DFT results

Crystal & Symmetry & System & Method & Remark & Result \\
\hline
TaW$_{7}$ (211) & Im$\bar{3}$m, #229 & slab: large & RPBE & - & CO adsorption energy (RPBE) -1.739 eV \\
AgMg$_{2}$Nd & Fm$\bar{3}$m, #225 & - & RPBE & −2.02 eV on another face & CO adsorption energy (RPBE) -1.60 eV \\
HfMoAl & Cmcm & slab: large & RPBE & −2.15 eV on another face & CO adsorption energy (RPBE) -1.918 eV \\
Ga$_{2}$SnTa$_{5}$ (001) & Fmmm, #69 & - & RPBE & - & CO adsorption energy (RPBE) -2.79 eV \\
Ca2IrSi & Amm2 & (001) surface, slab: large & RPBE & - & CO adsorption energy (RPBE) -1.723 eV \\
KPbBi & Imm2 & (101) surface & RPBE & relaxed again to a volume 12% larger than its try's & CO adsorption energy (RPBE) -0.13 eV; COOH adsorption energy (RPBE) -0.10 eV; ΔE_CO* − ΔE_COOH* calculated with RPBE -0.03 eV \\
BeCu$_{7}$ & P4/mmm, #123 & slab: large & RPBE & - & CO adsorption energy (RPBE) -0.57 eV; RPBE adsorption energy of H relative to that of CO 0.61 eV \\
S$_{4}$Sc$_{3}$ (31$\bar{1}$) & C2/m, #12 & - & RPBE & - & CO adsorption energy (RPBE) -0.44 eV \\
Mo$_{3}$Si$_{4}$ & I4/mmm, #139 & - & RPBE & −0.48 eV on another face & CO adsorption energy (RPBE) -1.558 eV \\
GaHf$_{3}$N (010) & Cmcm, #63 & - & RPBE & - & CO adsorption energy (RPBE) -2.60 eV \\
Ge$_{2}$Hf$_{3}$ (211) & P4/mbm, #127 & - & RPBE & - & CO adsorption energy (RPBE) -2.112 eV \\
HfZr & P-6m2 & - & RPBE & −3.18 eV on another face & CO adsorption energy (RPBE) -2.851 eV \\
Hf3CN2 & Immm & - & RPBE & - & CO adsorption energy (RPBE) -0.544 eV \\
Pd$_{5}$Ta & C2/m, #12 & slab: large & RPBE & - & CO adsorption energy (RPBE) -1.32 eV \\
Ir$_{2}$LaTi$_{2}$ (001) & I4/mmm, #139 & - & RPBE & - & CO adsorption energy (RPBE) -1.53 eV \\
Nb$_{7}$Ni$_{6}$ μ phase (0001) & - & slab: large & RPBE & - & CO adsorption energy (RPBE) -2.00 eV \\
Ir$_{3}$Pu$_{5}$ (101) & I4/mcm, #140 & - & RPBE & - & CO adsorption energy (RPBE) -1.191 eV \\
AlLaSi (001) & I4$_{1}$md, #109 & - & RPBE & - & CO adsorption energy (RPBE) -1.26 eV \\
YPd4P2 & P42/mnm & (211) surface & RPBE & - & CO adsorption energy (RPBE) -1.059 eV \\
BiIn$_{2}$Te (10$\bar{1}$7) & R$\bar{3}$m, #166 & - & RPBE & relaxed again to a volume 9% larger than its try's & CO adsorption energy (RPBE) -0.01 eV; COOH adsorption energy (RPBE) 0.15 eV; ΔE_CO* − ΔE_COOH* calculated with RPBE -0.16 eV \\
Ti6ZnGa & Pmm2 & (010) surface & RPBE & - & CO adsorption energy (RPBE) -2.91 eV \\
Ga$_{9}$Ru$_{5}$Y$_{2}$ (103) & I4/mmm, #139 & - & RPBE & - & CO adsorption energy (RPBE) -2.01 eV \\
MgS$_{8}$Sc$_{6}$ & P$\bar{1}$, #2 & - & RPBE & - & CO adsorption energy (RPBE) -0.52 eV \\
In$_{3}$Rh$_{2}$Ti$_{3}$ (11$\bar{2}$1) & P$\bar{6}$2m, #189 & slab: large & RPBE & - & CO adsorption energy (RPBE) -1.553 eV \\